First-principles data

- Cd4SeSTe2 [Pm]: PBEsol shear modulus (Hill average) 13.81 GPa, Young's modulus (Hill average) 37.75 GPa, Poisson's ratio (Hill average) 0.366, longitudinal speed of sound in a polycrystal 3.418 km/s, transverse speed of sound in a polycrystal 1.570 km/s, elastic Debye temperature 169.1 K
- LaYTe3 [P3m1]: MACE-MPA-0 (machine-learned potential) elastic constant C44 21.83 GPa, Poisson's ratio (Hill average) 0.382, longitudinal speed of sound in a polycrystal 3.064 km/s, transverse speed of sound in a polycrystal 1.339 km/s, elastic Debye temperature 136.7 K
- LiCuS [F-43m], at 8 GPa: PBEsol lattice constant a 5.329 Å, density 4.501 g/cm³, mean distance to the nearest neighbour 2.308 Å, shortest distance from Cu to its first shell of neighbours 2.308 Å, longest distance from Cu to its first shell of neighbours 2.308 Å, change in volume -8.200 %
- MnVAs2 [P-3m1]: LDA density of states within about 0.2 eV of the Fermi level 0.840 states/eV per atom, mean Fermi velocity 2.515 10⁵ m/s, spin polarisation near the Fermi level -20.07 %, largest spin moment on one atom 2.187 μB